Calculated properties

According to a mean-field microkinetic model on rev-vdW-DF2 (worse than guessing on published processes), thermal ALD of Co on Co(0001) using Co2(CO)8 and (CH3)3CNH2 (doses: 10 Pa for 2 s then 100 Pa for 10 s, with 5 s purges) (remark: this model missed its lab check; may miss an oxide, with no Hubbard U; the model has no sink for the precursor's carbon, so any that stays limits growth; saturation is unsure, as dense layers rebuild the surface; unlimited, CVD-like growth from an endless supply of gas, with solid C favoured) has a net growth per cycle (GPC) of Co at 100 °C of 27 atoms/nm², a net growth per cycle (GPC) of Co at 200 °C of 1600 atoms/nm², a net growth per cycle (GPC) of Co at 300 °C of 61000 atoms/nm² and a net growth per cycle (GPC) of Co at 400 °C of 140000 atoms/nm².